Simulation summary

r²SCAN gives tetragonal NpSi$_3$ in P4/mmm, #123 a net spin moment of 0.00 μ_B/atom.